| Formula | Space group | Case | Functional | Volume [Å³ per atom] |
|---|---|---|---|---|
| TiPt2S2Se4 | P3m1 | at 4 GPa | rVV10 | 20.0 |